PdPtTi<sub>2</sub>Si<sub>2</sub> (Pmn2<sub>1</sub>, no. 31), +3% biaxial strain parallel to (100) by r2SCAN → d<sub>max</sub> from Si to its first coordination shell 2.780 angstrom, lattice strain perpendicular to the (100) planes -2.891 %